Simulation summary

diamond cubic elemental silicon, oxygen interstitial next to the carbon interstitial (Oᵢ–Cᵢ), charge +1, spin 1/2, about Cs symmetry, nucleus: C with 3 Si at 1.79 to 1.82 Å, part of the defect and with the most spin / DD-PBE0 on HSE06 geometries (remark: sensitive to the k-mesh) / net spin on the atom (in its Voronoi cell) 0.449 electrons